First-principles data

an ordered Ge0.5Si0.5O2(110) slab (space group I4_1md) (slab thickness = 8.6 Å) was studied in GGA-PBEsol, where its surface energy equals 1.13 J/m2.

a marcasite NaO2(010) slab (slab thickness = 11.1 Å) was studied in r2SCAN meta-GGA (remark: doubtful: it includes the strain energy of another functional's geometry), where its surface energy equals 0.42 J/m2.

Within GGA-PBEsol, the (11-20) surface of WAlN2 (space group P3m1) (8.9 Å film) is found to have a surface energy of 1.50 J/m2.

Within GGA-PBEsol, a cubic PdSe2(111) slab (slab thickness = 3.6 Å) (remark: doubtful: it includes the strain energy of another functional's geometry) is found to have a surface energy of 0.72 J/m2.

an ordered Hf0.5Ti0.5O2(001) slab (space group C2/m) (slab thickness = 6.5 Å) was studied in GGA-PBEsol, where its surface energy equals 0.62 J/m2.

an AsNa3S4(001) slab (space group P-42_1c) (slab thickness = 18.0 Å) was studied in rev-vdW-DF2 (remark: doubtful: it includes the strain energy of another functional's geometry), where its surface energy equals 0.42 J/m2.

a FeMnNi2(110) slab (space group Pmmm) (slab thickness = 6.3 Å) was studied in optB88-vdW (remark: doubtful: it includes the strain energy of another functional's geometry), where its surface energy equals 2.38 J/m2.

Within rigid-ion Morse (force field), a MgO3Si(100) slab (space group C2/m) (slab thickness = 10.3 Å) is found to have a surface energy of 1.23 J/m2.